Calculated properties

Ge(110):H (1 H per top Ge), etch step (*Ge)(*GeH)2GeCl + HCl(g) → (*GeH)2GeCl2 + *GeH (HCl breaking the Ge-Ge back bond), 1.36 nm² cell | HSE06-D3(BJ)//r2SCAN+rVV10 (remark: its k-points omit Γ, so the gap may be too wide) | calculated initial thin-slab band gap including surface states 2.47 eV | energy of the highest occupied state of the initial slab, referenced to vacuum -5.38 eV | position of the slab's lowest empty level prior to reaction, with the vacuum level set to zero -2.90 eV | calculated electronic gap of the thin slab model at the TS geometry, counting surface states 1.56 eV | calculated post-reaction thin-slab bandgap (products adsorbed, surface states included) 2.43 eV
Si(110), with one H on each top Si atom, etch step (*Si)(*SiH)2Si• + COF2(g) → (*Si)(*SiH)2SiF + COF(g) (the dangling bond taking F from COF2), 1.25 nm² cell | HSE06-D3(BJ)//r2SCAN+rVV10 (remark: its k-points omit Γ, so the gap may be too wide) | calculated initial thin-slab band gap including surface states 1.57 eV | energy of the highest occupied state of the initial slab, referenced to vacuum -5.28 eV | position of the slab's lowest empty level prior to reaction, with the vacuum level set to zero -3.71 eV | calculated electronic gap of the thin slab model at the TS geometry, counting surface states 1.19 eV | calculated electronic gap of the thin product slab (surface states included, no gas-phase products present) 2.51 eV | slab HOMO energy vs. vacuum after reaction, with any gas-phase product removed -5.70 eV
α-cristobalite SiO2(101) with 4.9 × 10¹⁴ NH2 cm⁻², etch step (*O)3Si(NH2) + HF(g) + HF(g) → (*O)2SiF(NH2) + *OH + HF(g) (HF breaking the Si-O back bond, with a second HF as the proton's relay), 1.63 nm² cell | HSE06-D3(BJ)//r2SCAN+rVV10 (remark: the surface is metastable, as it has a lower form) | calculated initial thin-slab band gap including surface states 6.05 eV | energy of the highest occupied state of the initial slab, referenced to vacuum -6.70 eV | position of the slab's lowest empty level prior to reaction, with the vacuum level set to zero -0.64 eV | calculated electronic gap of the thin product slab (surface states included, no gas-phase products present) 6.00 eV | slab HOMO energy vs. vacuum after reaction, with any gas-phase product removed -6.73 eV | position of the slab's lowest empty electronic level after the step and loss of any gaseous product (vacuum level set to zero) -0.73 eV
Si0.5Ge0.5(100)-(2×1):Cl (one Cl per dimer atom), etch step (*Si)SiCl3 + HCl(g) → *SiH + SiCl4(g) (HCl breaking the last Si-Si back bond; once the site has reacted with 2 HCl), at the Si that starts bonded to Cl at 2.04, Cl at 2.04, Cl at 2.04 and Si at 2.38 Å, whose 2.38 Å bond breaks, 1.22 nm² cell | HSE06-D3(BJ)//r2SCAN+rVV10 (remark: includes the strain of a crowded layer; its k-points omit Γ, so the gap may be too wide; one random arrangement of the alloy) | calculated initial thin-slab band gap including surface states 2.07 eV | energy of the highest occupied state of the initial slab, referenced to vacuum -6.56 eV | position of the slab's lowest empty level prior to reaction, with the vacuum level set to zero -4.49 eV | calculated electronic gap of the thin slab model at the TS geometry, counting surface states 1.56 eV
(0001) surface of β-Si3N4 covered with NH2 (6.0 nm⁻²) and NH (6.0 nm⁻²), reaction N-WF3(NH2)2* + NH3 → N-WF2(NH2)3* + HF (co-reactant's ligand exchange; following N-H* + WF6 → N-WF5* + HF and then N-WF5* + NH3 → N-WF4(NH2)* + HF and then N-WF4(NH2)* + NH3 → N-WF3(NH2)2* + HF; the grafted W is bonded to one N of the surface; one surface proton has also moved), 1.50 nm² cell | r2SCAN+rVV10 | calculated band gap of the thin slab before the reaction step (surface states included) 3.30 eV | calculated final-state band gap E_g of the thin slab (with surface states, without any gas-phase product) 3.41 eV
fluorinated (111) surface of bixbyite In2O3 (10.1 F per nm²), etch step *InF4 + HF(g) → *InF4-F + H (on 1 F) (HF splitting its H-F bond), 1.78 nm² cell | HSE06-D3(BJ)//r2SCAN+rVV10 (remark: one edge is a state of the slab's back; the surface has many forms, and lower ones may exist) | calculated initial thin-slab band gap including surface states 2.50 eV | energy of the highest occupied state of the initial slab, referenced to vacuum -8.46 eV | position of the slab's lowest empty level prior to reaction, with the vacuum level set to zero -5.96 eV
amorphous Si2N2O with 1.7 NH2, 3.4 OH and 3.4 NH per nm², etch step (*NH)2(*O)Si(OH) + H2O(g) → (*NH)2Si(OH)2 + *OH (H2O breaking the Si-O back bond), at the Si that starts bonded to O at 1.62, O at 1.66, N at 1.70 and N at 1.73 Å, whose 1.66 Å bond breaks, 1.18 nm² cell | HSE06-D3(BJ)//r2SCAN+rVV10 (remark: its edge-sharing tetrahedra may be unusually reactive; one patch of a glass that a learned potential made; one site of one small amorphous model; the surface is metastable, as it has a lower form) | calculated post-reaction thin-slab bandgap (products adsorbed, surface states included) 5.21 eV
clean InP(110), reaction NH3(g) → NH2* + H* (dissociative adsorption; NH2 goes to the In atom and H to the P atom) at two bonded surface atoms (bare In and bare P), 1.47 nm² cell | HSE06-D3(BJ)//r2SCAN+rVV10 (remark: its k-points omit Γ, so the gap may be too wide) | calculated band gap of the thin slab before the reaction step (surface states included) 2.37 eV | energy of the slab's highest occupied state with respect to vacuum prior to reaction -5.83 eV | slab ε_LUMO referenced to the vacuum level (before reaction) -3.46 eV | calculated electronic gap of the thin slab model with its surface states after reaction and before any product desorbs 2.17 eV
strained H:Si(001)-2×1 (ε_∥ = −3.0%), neutral Bi atom on Si's site, 2.22 nm² cell | HSE06-D3(BJ)//r2SCAN+rVV10 (remark: a state is metallic, and so sensitive to the k-mesh; its electronic state is in doubt; its k-points omit Γ, so the gap may be too wide) | calculated gap of the thin slab with its surface states (with Bi in the third atomic layer (between the dimer rows)) 0.10 eV | highest occupied level of the slab (with Bi in the third atomic layer (between the dimer rows), relative to vacuum) -3.56 eV | lowest unoccupied level of the slab (with Bi in the third atomic layer (between the dimer rows), relative to vacuum) -3.45 eV | calculated gap of the thin slab with its surface states (with Bi in the third atomic layer (under a dimer row)) 0.08 eV | calculated gap of the thin slab with its surface states (with Bi in the fourth atomic layer (between the dimer rows)) 0.08 eV | calculated gap of the thin slab with its surface states (with Bi in the fourth atomic layer (under a dimer row)) 0.06 eV
clean (110) AlAs, reaction Be (adatom) + Al (top layer) → Be (top layer) + Al (adatom) (incorporation of an adatom), 1.36 nm² cell | HSE06-D3(BJ)//r2SCAN+rVV10 (remark: its k-points omit Γ, so the gap may be too wide) | calculated gap of the thin slab with its surface states (with Be as an adatom) 1.74 eV | highest occupied level of the slab (with Be as an adatom, relative to vacuum) -5.44 eV | lowest unoccupied level of the slab (with Be as an adatom, relative to vacuum) -3.70 eV | calculated gap of the thin slab with its surface states (with Be in the top layer, and the Al atom that it displaced as an adatom nearby) 1.91 eV | highest occupied level of the slab (with Be in the top layer, and the Al atom that it displaced as an adatom nearby, relative to vacuum) -5.51 eV | lowest unoccupied level of the slab (with Be in the top layer, and the Al atom that it displaced as an adatom nearby, relative to vacuum) -3.60 eV
AlN (10-10) facet with one Al–OH bond per top Al and one N–H bond per top N, reaction O-H* + TiCl4 → O-TiCl3* + HCl (first ligand exchange), 0.93 nm² cell | HSE06-D3(BJ)//r2SCAN+rVV10 | calculated band gap of the thin slab before the reaction step (surface states included) 5.85 eV | energy of the slab's highest occupied state with respect to vacuum prior to reaction -7.55 eV | slab ε_LUMO referenced to the vacuum level (before reaction) -1.69 eV
clean amorphous Al2O3 surface, etch step *AlBr2 + HBr(g) → *AlBr2-Br + H (on 1 Br) (HBr splitting its H-Br bond; once the site has reacted with 2 HBr), at a site with one Al that starts bonded to O at 1.70, O at 1.78, O at 1.83 and Br at 2.29 Å, 1.11 nm² cell | HSE06-D3(BJ)//r2SCAN+rVV10 (remark: one patch of a glass that a learned potential made; the reference surface relaxed to a lower form; the site starts with other ligands than the equation's) | calculated initial thin-slab band gap including surface states 5.20 eV | energy of the highest occupied state of the initial slab, referenced to vacuum -8.08 eV | position of the slab's lowest empty level prior to reaction, with the vacuum level set to zero -2.89 eV